[r²SCAN] Cl interstitial in amorphous In₂O₃, charge -1, as a chloride ion, with Cl bonded to In at 2.52 Å, In at 2.68 Å, In at 2.81 Å (remark: a learned potential made the glass): highest harmonic wavenumber of the defect's atoms, with the host held = 260 cm-1, Bader charge of that Cl = -0.66 e
[harmonic transition-state theory on optB88-vdW//rev-vdW-DF2] bond scission in adsorbed C₂H₄ to give 2 CH₂* on the N/Ti-terminated surface of TiN(100) (remark: the same calculation in rev-vdW-DF2 missed its lab check on barriers): log10 of the forward rate constant in s⁻¹ (200 °C) = -14.1, log10 of the forward rate constant in s⁻¹ (300 °C) = -9.5, log10 of the forward rate constant in s⁻¹ (400 °C) = -6.3, log10 of the backward rate constant in s⁻¹ (300 °C, per site at unit coverages) = 8.5, log10 of the reaction probability per collision from the gas (300 °C) = -20.9
[rev-vdW-DF2] an adlayer of tmeda on Si-terminated NiSi2(111), 1.54 nm² cell, tmeda: tetramethylethylenediamine (remark: not checked against measurements; lies above a mixture of thinner and denser layers in rev-vdW-DF2): mean adsorption energy per adsorbate (negative if bound) (2.0 per nm²) = -1.17 eV
[optB88-vdW//rev-vdW-DF2] elementary step AlH₃Cl* + * → AlH₃* + Cl* on Cu(111) (remark: the same calculation in rev-vdW-DF2 missed its lab check): activation barrier from the adsorbed reactant = 0.59 eV
[DD-r2SCAN] wurtzite aluminum nitride (#186), substitutional Ge impurity at the N site, spin-polarized, total moment 1 μB at charge state 0 and 0 μB at charge state -1 (remark: such barriers missed their lab check, and real ones can be far lower): classical capture barrier from the configuration-coordinate curves (electron capture at charge 0) = 2.07 eV, Marcus capture barrier (electron capture at charge 0) = 2.03 eV
[scalar-relativistic Hartree-Fock] isolated neutral W–Hg diatomic system, lowest-energy state found, zero impact parameter, as a function of c.m. collision energy (remark: not checked against measurements): distance of closest approach (at 300 eV) = 1.021 Å, distance of closest approach (at 1000 eV) = 0.779 Å, distance of closest approach (at 3000 eV) = 0.588 Å
[r²SCAN] amorphous InGaZnO4 of low density (5.53 g/cm³), O atom (bonded to 1 Ga and 3 Zn; 3.78 Å from the defect) at an O vacancy holding two H (charge +2; as one H on metal and a hydroxyl; the missing O was bonded to 1 In and 2 Ga; nearest metals Ga at 1.7 Å, In at 2.2 Å, Ga at 2.5 Å, Zn at 3.0 Å and Ga at 3.5 Å) (remark: such values missed their lab check; a learned potential made the glass): quadrupole coupling C_Q of ¹⁷O = -1.90 MHz, field-gradient asymmetry η = 0.53
[RPBE//rev-vdW-DF2] bond-breaking step SiH₄* → SiH₃* + H* on chlorine-precovered molybdenum (110), 5.3 Cl nm⁻², supercell area of 1.12 nm² (remark: not checked against measurements; the layer rearranges into a higher form than its reference, and a lower one may exist; it may split as it lands): reaction energy (each species adsorbed separately) = -0.53 eV
[CCSD(T)//ωB97X-D3(BJ)] gas-phase dissociative electron attachment e⁻ + BMe(OEt) → BMe + OEt⁻ (remark: not checked against measurements): thermochemical threshold energy at 0 K = 2.94 eV
[rev-vdW-DF2//r2SCAN+rVV10] β-Si3N4(0001) with 6.0 NH2 and 6.0 NH per nm², reaction N-BCl2* + NH3 + NH3 → N-BCl(NH2)* + NH3·HCl (co-reactant's ligand exchange; following N-H* + BCl3 → N-BCl2* + HCl; the grafted B is bonded to one NH of the surface), 1.50 nm² cell (remark: not checked against measurements): co-adsorption energy of both molecules before reaction (negative if bound) = -1.25 eV, reaction energy (from the separated reactants to the adsorbed products, before desorption) = -1.40 eV
[rev-vdW-DF2] clean m-HfO₂(1̄11) surface with an adsorbed Bi_5 cluster, unreacted adsorbed state (remark: the same calculation in r2SCAN+rVV10 missed its lab check): energy of the heaped or upright form less the flat-lying form = -0.46 eV
[harmonic transition-state theory on optB88-vdW//rev-vdW-DF2] step in which adsorbed MoO₂Br₂ and adsorbed SiI₃ react to give adsorbed MoO₂Br and adsorbed SiBrI₃ on Si-terminated Mo₃Si(110) (remark: the same calculation in rev-vdW-DF2 missed its lab check on barriers; a much lower path may exist; only an estimate, as no saddle converged): log10 of the forward rate constant in s⁻¹ (200 °C, per site at unit coverages) = 0.3, log10 of the forward rate constant in s⁻¹ (300 °C, per site at unit coverages) = 2.5, log10 of the forward rate constant in s⁻¹ (400 °C, per site at unit coverages) = 4.0, log10 of the backward rate constant in s⁻¹ (300 °C, per site at unit coverages) = 6.0
[r2SCAN + defect scattering theory] CuAl₂ (copper dialuminide) (#140), substitutional Ag impurity at the Al site (remark: not checked against measurements): residual resistivity in the dilute limit (averaged over directions) = 4.07 μΩ cm per at.%, residual resistivity in the dilute limit (along a) = 4.28 μΩ cm per at.%, residual resistivity in the dilute limit (along c) = 3.66 μΩ cm per at.%
[r2SCAN+rVV10//rev-vdW-DF2] cyclo[CH(O)CHCH₂CHCHCH]* + O* → cyclo[CCH(O)CHCH₂CHCH]* + OH* on Ir(211) (remark: not checked against measurements): reaction energy (each species adsorbed separately) = 0.20 eV
[LAK on r2SCAN geometries] amorphous mixed oxide of indium, gallium and zinc in the atomic proportions 5:1:6, Zn atom (bonded to 4 O; 3.93 Å from the defect) at an O vacancy (charge 0; the missing O was bonded to 1 In, 1 Ga and 1 Zn; nearest metals Ga at 1.5 Å, Zn at 1.7 Å, In at 2.4 Å, Zn at 3.2 Å and In at 3.7 Å) (remark: such values missed their lab check; a learned potential made the glass): quadrupole coupling C_Q of ⁶⁷Zn = 35.1 MHz
[HSE06] near-interface oxygen vacancy in a-Al₂O₃/a-In₃GaZn₂O₈, 1.4 Å from interface 2 in a-Al₂O₃, coordinated by 3 Al (remark: one site in one model; this method missed its lab check): isotropic Al-27 hyperfine coupling of the atom with the most spin (charge state +1) = 443.5 MHz